DFT results

| Compound | Space group | System | Functional | Result |
|---|---|---|---|---|
| tetragonal Bi1 Ga4 P3 | I-42m, no. 121 | - | PET-OMAD-S (machine-learned potential) | bulk elastic modulus 67 GPa |
| ZrTiSiGe | Pmmm | - | r²SCAN | volume per atom 17.1 Å3/atom |
| C10H16N2Se2 | P-1 | at 1 GPa | r2SCAN+rVV10 | theoretical minimum direct band gap 2.844 eV |
| SrK6F8 | R-3 | - | r²SCAN | formation energy -3.09 eV per atom |
| cubic perovskite TlNiF3 | - | under biaxial strain of +2% in the (110) plane | MACE-MPA-0 (machine-learned potential) | volume per atom 14.6 Å3/atom |
| orthorhombic Al1 Sb2 Ti5 Zr1 | Amm2, no. 38 | - | HSE06 | volume per atom 18.9 Å3/atom |
| Y2PdMn3Ga4 | P-4m2 | - | HSE06 | theoretical bandgap energy 0.00 eV |
| monoclinic Co1 Ni8 Pt2 | C2/m, no. 12 | under biaxial strain of +1% in the (010) plane | EAM (force field) | E(ε) − E(0) 1.229 meV per atom; mean in-plane normal stress in the tension-positive convention 1.691 GPa |